Simulation summary

AlB2-type VB2 in P6/mmm was studied in PBEsol+DMFT, where its largest lasting moment of a d shell in the paramagnet equals 0.111 μB, its largest instantaneous moment of a d shell equals 1.762 μB and its mass enhancement of the quasiparticles equals 1.186.